Calculated properties

## hexafluoroacetylacetone (enol) adsorbed on GaN(0001), with NH2 on three in four of the top Ga atoms and NH3 on the rest, coverage 0.95 per nm², reacted: split into C5HO2F6 (unbound) and H (on N), 1 O-H bond opened
HSE06-D3//r2SCAN+rVV10 results
remark: not checked against measurements; the slab has an unscreened polarization field; other products may be lower
energy change on reactive adsorption of the gas-phase molecule (negative if exothermic): -1.24 eV

## Fe_3/ML-MoTe<sub>2</sub> (ML = monolayer), no reaction with the surface
DFT (PBEsol) results
remark: the same calculation in r2SCAN+rVV10 missed its lab check; an atom lies within the surface; rests on an intact structure that is metastable against reacting with the surface; the flat form isn't level
ΔE(upright or heaped − flat-lying): -1.52 eV

## gaseous ZrOF2, name: difluorooxozirconium
binary-encounter-Bethe (BEB) theory on Hartree-Fock orbitals with an ωB97M-V threshold results
remark: not checked against measurements
total electron ionization cross section at 12 eV: 0.0437 Å²
total electron ionization cross section at 15 eV: 0.450 Å²
total electron ionization cross section at 20 eV: 1.56 Å²

## reaction S(O)<sub>2</sub>(OH)(OOH) + Si(GeH<sub>3</sub>)<sub>4</sub> → H<sub>2</sub>SO<sub>4</sub> + Si(GeH<sub>3</sub>)<sub>3</sub>(OGeH<sub>3</sub>) in aqueous solution, undissociated species, c = 1 mol/L, pure H2O as implicit solvent only
ωB97M-V/SMD//B3LYP-D4 results
remark: checked against only a few measurements
ΔG of reaction (25 °C): -421.4 kJ/mol
reaction energy (electronic, no ZPE or thermal corrections): -422.5 kJ/mol

## the aqueous cleavage of the Si-O bond of Si(OSiH3)(CH3)2-OSiH3 (a cluster model of a low-k organosilicate) by two HF, 3 further explicit waters, etchant at 1 mol/L, its parts already together, direct path with no adduct
LC-ωPBE-D3(BJ)/SMD//B3LYP-D4 results
remark: this method missed its lab check; the change with temperature is unreliable
common logarithm of the transition-state theory (TST) rate per bond per second with 1 molar pre-associated etchant at 80 °C: -0.8

## CH3CH2OH adsorbed on Ru(0001) precovered with 2.9 CH2CHCH2 per nm², 1.02 nm² cell
rev-vdW-DF2 results
remark: this method missed its lab check on clean surfaces
adsorption energy E<sub>ads</sub> (negative = bound): -0.61 eV

## zirconium orthosilicate [I4<sub>1</sub>/amd, #141], silver interstitial defect
G0W0@r2SCAN + r2SCAN relaxation energies results
remark: a lower state may be missing; less sure for a partly filled d or f shell; the carriers may be the host's own; an unsure finite-size correction; the host's gap may be too narrow; not converged with the cell's size; not checked against measurements
trap level E<sub>t</sub> − E<sub>v</sub> (3+/2+): 0.41 eV

## the reaction Rh(PF3)2* → Rh(PF3)* + PF3* on Si-terminated MnP-type RhSi(011) (axes b < a < c) precovered with 12.6 Si per nm², 1.58 nm² cell
harmonic transition-state theory on r2SCAN+rVV10//rev-vdW-DF2 results
remark: the same calculation in rev-vdW-DF2 missed its lab check on clean surfaces' barriers; the barrier may be too high, as the path starts above the reactants' lowest state; the search may have missed a lower arrangement of the layer
lg(k<sub>fwd</sub>/s⁻¹) at 200 °C: 6.9
lg(k<sub>fwd</sub>/s⁻¹) at 300 °C: 7.9
lg(k<sub>fwd</sub>/s⁻¹) at 400 °C: 8.7
log10 of the backward rate constant in site⁻¹ s⁻¹ at 300 °C and unit coverages: 6.4

## clean (110) facet of RuAl, ordered monolayer of the thiol C8H18S (R-SH → RS* + ½ H2, R = octyl), 3.99 molecules/nm², 1 per cell
rev-vdW-DF2 results
remark: r2SCAN+rVV10's magnetism here may be an artefact
N<sub>gauche</sub> in the tails: 0 per cell
average number of bonds between adsorbate and surface, N<sub>b</sub>: 2 per molecule
mean bonding distance between sulfur in the molecule and ruthenium in the surface: 2.33 angstrom

## atomic Ti incorporated interstitially in silicon-rich a-SiN:H ([H] = 13 at.%), most stable site in each amorphous cell, cell-averaged
DD-PBE0 on r2SCAN geometries results
remark: not checked against measurements; the glass is a bond-switching model; the guest binds to a flaw of the glass in some cells; charge or spin leaves the guest in some cells; an electronic state is unsure; inside a band
trap level E<sub>t</sub> − E<sub>v</sub> (4+/3+): -0.58 eV

## MgZnO<sub>2</sub> [Pmc2<sub>1</sub>, #26], palladium interstitial defect, chemically ordered alloy
r2SCAN with HSE06 band edges results
remark: a lower state may be missing
zero-phonon energy for hole capture at a centre of charge 0: 2.02 eV
lattice reorganization energy λ (h⁺ capture, initial q = 0): 0.99 eV
full width at half maximum of the emission band at room temperature for hole capture at charge 0: 0.59 eV

## reaction CH<sub>3</sub>NH* → CH<sub>3</sub>* + NH* on Al-terminated D0₂₃-ZrAl<sub>3</sub>(110)
rev-vdW-DF2 results
remark: this method missed its lab check
E<sub>a</sub> from the adsorbed reactant: 2.11 eV

## wurtzite beryllia [P6<sub>3</sub>mc, #186], V<sub>O</sub>-mediated N<sub>O</sub> diffusion, path: the lowest for long-range travel within one plane, charge -1
DFT (PBEsol) results
remark: a rival form or path lies close; not checked against measurements
migration volume (positive if pressure raises the barrier): 4.5 Å3
biaxial strain sensitivity of the activation energy for migration, (001) plane, tension positive: -124 meV/%
minimum strain derivative of the migration barrier over orientations, uniaxial stress along [100] (tensile strain positive): -76 meV/%
maximum strain derivative of the migration barrier over orientations, uniaxial stress along [100] (tensile strain positive): 14 meV/%

## bare Cu(100), reacted NF3 (split into FN (on Cu) and 2 × F (on Cu)), coverage 0.99 per nm²
r2SCAN on r2SCAN+rVV10 geometries results
remark: other products may be lower
Φ_(surface+adsorbate): 5.49 eV

## SiF<sub>3</sub>-SiF<sub>3</sub> + H2O in water, Si-Si bond cleavage (cluster model of silicon), microsolvated by 3 additional waters, in pure water, associative channel
B3LYP-D4/C-PCM results
remark: this method missed its lab check
free-energy increase ΔG at 25 °C between the two states identified by ωB97M-V as setting the barrier: 45.3 kJ/mol

## monoclinic gallia, lithium-for-gallium substitution paired with an oxygen vacancy, charge +1, spin 1/2, on the Ga site with 4 O at a mean 1.84 Å and the O site with 3 Ga at a mean 1.91 Å, about C1 symmetry, nucleus: Ga with 4 O at 1.83 to 1.89 Å, 1.89 Å from the atom with the most spin
DD-PBE0 on HSE06 geometries results
remark: the sign means little, as η is near 1
e²qQ/h for ⁶⁹Ga: -24.3 MHz